Calculated properties

Within DFT (r2SCAN), CaZrO3 (R3c) is found to have a theoretical density of 4.50 g/cm^3 and a cohesive energy Ec of 6.84 eV per atom. Experiment gives CaZrO3 (perovskite type, Pnma) a density of 4.621 g/cm³ (X-ray cell volume).